First-principles data

Formula, System, Method, Remark, ⁶⁷Zn quadrupolar coupling constant C_Q [MHz]
amorphous InGaZnO4 generated with a cooling rate of 3 K/ps, "Zn atom (bonded to 4 O; 3.66 Å from the defect) at an O vacancy holding one H (charge +1; as H on metal; the missing O was bonded to 1 Ga and 3 Zn; nearest metals Ga at 1.8 Å, Zn at 1.9 Å, Zn at 2.9 Å, Zn at 3.1 Å and Ga at 3.3 Å)", LAK on r2SCAN geometries, such values missed their lab check; a learned potential made the glass; includes a lasting rearrangement of the glass, 11.0